Computed values

r2SCAN run on H interstitial near the interfaces of a ZrO2/SiO2/Si(001) gate stack, 2.7 Å into the amorphous SiO2 from interface 3, the second interface of SiO2 with ZrO2, bonded to 1 O at charge +1, bonded to 1 Si at charge -1 (remark: one site in one model; not converged with the cell's size; the same calculation in HSE06 missed its lab check) finished: trap energy ET − EV for the +1/-1 transition, referenced to the Si valence band = 0.16 eV
r2SCAN run on a Si vacancy near the interface of HfO2/SiO2 on Si(001), 4.4 Å into the Si from interface 1, the upper (001) face of Si against SiO2, at a site bonded to 4 Si (remark: one site in one model; a nearby site is lower; a lower state of another sort isn't counted; the defect moves or rebonds away from this site; the same calculation in HSE06 missed its lab check) finished: trap energy ET − EV for the -1/-2 transition, referenced to the Si valence band = 0.73 eV
HSE06 run on an O vacancy near the interface of Si2N2O on Si(001), 1.8 Å into the amorphous Si2N2O from interface 2, at a site bonded to 2 Si (remark: one site in one model; one charge is only metastable; the defect moves or rebonds away from this site; its rebonding leaves an atom further out short of a bond; this method missed its lab check) finished: trap energy ET − EV for the +2/+1 transition, referenced to the Si valence band = -0.76 eV, trap level depth Ec − Et for the +2/+1 transition, relative to Ec of silicon = 1.88 eV, (+2/+1) charge transition level above the a-Si2N2O VBM = 0.96 eV, Ec − E(+2/+1), amorphous Si2N2O = 4.05 eV
HSE06 run on interstitial H near the interface of HfO2 on Si(001), 0.1 Å into the amorphous HfO2 from interface 2, the lower (001) face of Si against HfO2, bonded to 1 O at charge +1, bonded to 1 H at charge -1 (remark: one site in one model; one charge is only metastable; its rebonding leaves an atom further out short of a bond; its depth differs with its charge; this method missed its lab check) finished: trap energy ET − EV for the +1/0 transition, referenced to the Si valence band = 1.52 eV, trap level depth Ec − Et for the +1/0 transition, relative to Ec of silicon = -0.39 eV, (+1/0) charge transition level above the a-HfO2 VBM = 4.39 eV, Ec − E(+1/0), amorphous HfO2 = 1.17 eV
HISS run on Si4O5N2 layer on Si(001), Si dangling bond (backed by three Si, a model of the Pb1 centre) with added S near the interface, 1.1 Å into the Si from interface 2 (remark: one site in one model; a lower structure may be missing; the passivant also bonds to other atoms; the same calculation in HSE06 missed its lab check) finished: trap energy ET − EV for the +1/0 transition, referenced to the Si valence band = 0.74 eV, trap energy ET − EV for the 0/-1 transition, referenced to the Si valence band = 1.05 eV
TASK run on near-interface V_O in a Hf0.5Zr0.5O2/SiO2/Si(001) heterostructure, 1.1 Å into the amorphous Hf0.5Zr0.5O2 from interface 2, the first interface of SiO2 with Hf0.5Zr0.5O2, at a site bonded to 1 Hf + 2 Zr (remark: one site in one model; not converged with the cell's size; a lower structure may be missing; the same calculation in HSE06 missed its lab check) finished: trap energy ET − EV for the +2/0 transition, referenced to the Si valence band = 0.82 eV
TASK run on near-interfacial H_i defect in the SiO2-on-Si(001) structure (model #2), 3.9 Å into the amorphous SiO2 from interface 1, bonded to 1 H at charge +1, bonded to 1 H at charge -1 (remark: one site in one model; one charge is only metastable; its rebonding leaves an atom further out short of a bond; the defect moves or rebonds away from this site; the same calculation in HSE06 missed its lab check) finished: trap energy ET − EV for the +1/0 transition, referenced to the Si valence band = -0.03 eV
r2SCAN run on oxygen vacancy (V_O) in the vicinity of the Al2O3/Si(001) interface, 5.3 Å into the amorphous Al2O3 from interface 2, the lower (001) face of Si against Al2O3, at a site bonded to 3 Al (remark: one site in one model; includes a wider rearrangement of the stack; not converged with the cell's size; a lower structure may be missing; the same calculation in HSE06 missed its lab check) finished: trap energy ET − EV for the +2/0 transition, referenced to the Si valence band = 0.57 eV
r2SCAN run on an N vacancy with added 2 H near the interface of Si3N4 on Si(001), 3.7 Å into the amorphous Si3N4 from interface 1 (remark: one site in one model; the passivant doesn't stay bonded at the defect; the defect moves or rebonds away from this site; the same calculation in HSE06 missed its lab check) finished: trap energy ET − EV for the +1/-1 transition, referenced to the Si valence band = 0.42 eV